the gas-phase reaction TeMe(NEtMe) → TeMe + NEtMe was studied in CCSD(T)//PBE0-D3(BJ) (remark: not checked against measurements; spin-orbit coupling is treated only roughly), where its bond dissociation enthalpy at 298 K equals 175.1 kJ/mol.
the gas-phase reaction AsCl2(NHtBu) → AsCl2 + NHtBu was studied in CCSD(T)//PBE0-D3(BJ) (remark: not checked against measurements), where its bond dissociation enthalpy at 298 K equals 276.2 kJ/mol.
Within ωB97M(2)//PBE0-D3(BJ), the gas-phase reaction GaCl2(dmp) → GaCl2 + dmp (dmp: 3-dimethylaminopropyl) (remark: not checked against measurements) is found to have a bond dissociation enthalpy at 298 K of 420.9 kJ/mol.
Within ωB97M(2)//PBE0-D3(BJ), the gas-phase reaction Ge(NMe2)3(OiPr) → Ge(NMe2)2(OiPr) + NMe2 (remark: not checked against measurements) is found to have a bond dissociation enthalpy at 298 K of 319.9 kJ/mol.
Within PBE0-D3(BJ), the gas-phase reaction PbF4 → PbF3 + F is found to have a bond dissociation enthalpy at 298 K of 285.2 kJ/mol and a reaction entropy at 298 K and 1 bar of 149 J/(mol K).
the gas-phase reaction Mo(O)H4 → Mo(O)H3 + H was studied in r2SCAN-D4//PBE0-D3(BJ) (remark: not checked against measurements; a structure keeps a stray imaginary mode), where its bond dissociation enthalpy at 298 K equals 259.3 kJ/mol.
Within PBE0-D3(BJ), the gas-phase reaction Co(dmap)3 → Co(dmap)2 + dmap (dmap: 1-dimethylamino-2-propoxo) (remark: not checked against measurements; a ground state's spin is unsure) is found to have a bond dissociation enthalpy at 298 K of 149.5 kJ/mol and a reaction entropy at 298 K and 1 bar of 214 J/(mol K).
Within r2SCAN-D4//PBE0-D3(BJ), the gas-phase reaction CuCp(vtms) → CuCp + SiMe3(vinyl) (vtms: vinyltrimethylsilane) (remark: this method missed its lab check) is found to have a bond dissociation enthalpy at 298 K of 232.4 kJ/mol.